Computed values

(211)-oriented antiperovskite PbSr₃O surface in #221 by r²SCAN+rVV10 → work function 2.3 eV
Yb2Ti2O7 in Fd-3m by r2SCAN meta-GGA (remark: the magnetic order is undecided) → net magnetic moment 0.2 μB/atom
(110)-oriented GaCo₄Mn₃ surface in #229 by RPBE (remark: on the MnCo side of (110), next to Co and Mn) → barrier to splitting gaseous N2 in RPBE 0.54 eV, barrier to splitting adsorbed N2 in RPBE 0.94 eV, transition-state energy for splitting N2 in RPBE 0.541 eV, energy of N2's fragments side by side in RPBE -1.68 eV
Sn₈Al₁₅MnO₃₂ in #1 by r2SCAN meta-GGA (remark: with spin-orbit coupling) → energy above competing phases 106 meV/atom
(101̄1)-oriented Er₃GeN₂ surface in #194 by r2SCAN meta-GGA → surface energy 1.5 J/m2
VTa₂C₂ in #166 by DFT (PBEsol) → volume 12 Å³/atom
MoSc₃N₄ in #13 by r2SCAN meta-GGA → density 5.46 g/cm³, energy above competing phases -9 meV/atom, cohesive energy 6.38 eV/atom
Fe7Ge3 in R-3m by DFT (PBEsol) → volume 11 Å³/atom
Fe₃Sr₄O₁₀ in #139 by r²SCAN+U (remark: the magnetic order is undecided) → net magnetic moment 0.7 μB/atom
TeSe5 in C2 by r²SCAN+rVV10 → formation energy 0.0 eV/atom
1T-VTe2 in P-3m1 by vdW-DF-cx → density 7.03 g/cm³, energy above competing phases 25 meV/atom, states at Fermi level 0.66 per eV per atom
(100)-oriented RuGe surface in #198 by r²SCAN+rVV10 (remark: about 0.4 eV more on a face of like energy) → semilocal electron affinity 4.52 eV, semilocal ionisation energy 4.71 eV
Fe2Zn11 in I-43m by r2SCAN meta-GGA → net magnetic moment 0.3 μB/atom
In2AlN3 in Cmc21 by HSE06 (on a learned potential's structures, which DFT didn't relax again where its forces were small, with any size correction from that potential's own relaxations, and in HSE06's lattice) → migration barrier for interstitial Cu along the easiest path, by HSE06 0.796 eV
Ta₃Bi₇O₁₈ in #12, vanadium-for-Bi substitution by the study of a defect in HSE06 (with r²SCAN's lattice and size correction) → defect's donor level by HSE06, below the conduction-band bottom 1.13 eV, defect's acceptor level by HSE06, above the valence-band top 2.46 eV, defect's deepest level by HSE06, from the nearer band edge 1.52 eV
(0001)-oriented Zn₁₅Mg₂Sm₂ surface in #166 by r2SCAN meta-GGA (remark: on the SmZn3 side of (0001), next to Sm and Zn) → barrier to splitting adsorbed N2 in r2SCAN 1.46 eV, barrier to splitting gaseous N2 in r2SCAN 1.01 eV, transition-state energy for splitting N2 in r2SCAN 1.005 eV